{"compound": "Al6N3P2As", "space_group": "Pm, monoclinic", "system": "Te-for-As substitution (Te_{As}), 1-in-4 replacement", "method": "DFT (r2SCAN)", "energy of substitution [eV]": 1.6}
{"compound": "FePd2Ni5", "space_group": "I4/mmm, tetragonal", "system": "(100) facet, 5.5 Å thin film", "method": "DFT (PBEsol)", "nearest-neighbor distance averaged over all atoms [angstrom]": 2.425, "film thickness t from the outermost nuclear positions [angstrom]": 3.919, "shortest interatomic distance [angstrom]": 2.352}
{"compound": "Pt6Ni5P", "space_group": "Immm, orthorhombic", "method": "PBEsol+DMFT", "calculated bandgap [eV]": 0.0}
{"compound": "Ra2Si", "space_group": "Fm-3m, cubic", "method": "hybrid DFT (HSE06)", "calculated energy gap between occupied and unoccupied states [eV]": 0.158}
{"compound": "ZrTi4Se10", "space_group": "P-3m1, trigonal", "system": "neutral Se monovacancy (V_{Se}) (site 3 of 5), 45-atom supercell", "method": "DFT (LDA)", "density of electronic states g(E) within roughly 0.4 eV on either side of the Fermi level [states/eV per atom]": 0.465}
{"compound": "TiPtTe4", "space_group": "P-3m1", "system": "Sb substituting for Te (next to 3 Ti), 1 in 16", "method": "DFT (r2SCAN)", "remark": "doubtful", "density of electronic states g(E) within roughly 0.4 eV on either side of the Fermi level [states/eV per atom]": 0.346}
{"compound": "SrRuAlO6", "space_group": "P312, trigonal", "method": "hybrid DFT (HSE06)", "maximum spin magnetic moment on a single atom [μB]": 0.595}
{"compound": "TiPtS2Se2", "space_group": "Pm, monoclinic", "system": "neutral S monovacancy (V_{S}) (next to 1 Pt and 2 Ti), 24-atom supercell", "method": "r²SCAN+rVV10", "remark": "doubtful: the cells may differ in a second way, such as a distortion that only some of them made, so their differences needn't come from the stated change", "calculated largest eigenvalue gap in the neighborhood of the Fermi level [eV]": 0.435, "calculated energy gap between occupied and unoccupied states [eV]": 0.435}
{"compound": "Co2Ni3Cu2", "space_group": "I4mm, tetragonal", "system": "neutral Cu monovacancy (V_{Cu}) (next to 8 Cu and 4 Ni), 35-atom supercell", "method": "r²SCAN+rVV10", "density of electronic states g(E) within roughly 0.4 eV on either side of the Fermi level [states/eV per atom]": 0.817, "spin polarization P close to the Fermi level [%]": -64.10, "total spin moment per cell [μB]": 28.49, "maximum spin magnetic moment on a single atom [μB]": 1.986}
{"compound": "WPd2", "space_group": "Immm, orthorhombic", "system": "(100) facet, 6.9 Å thin film", "method": "r²SCAN+SOC", "density of electronic states g(E) within roughly 0.2 eV on either side of the Fermi level [states/eV per atom]": 0.792}
{"compound": "La2Rh5B4", "space_group": "Fmmm, orthorhombic", "system": "Au-for-Rh substitution (Au_{Rh}) (site 1 of 3), 1-in-15 replacement", "method": "r²SCAN+rVV10", "density of electronic states g(E) within roughly 0.4 eV on either side of the Fermi level [states/eV per atom]": 0.373}
{"compound": "AuO", "space_group": "P21/c, monoclinic", "system": "(110) facet, 7.8 Å thin film", "method": "r²SCAN+D3(BJ)", "workfunction [eV]": 6.4}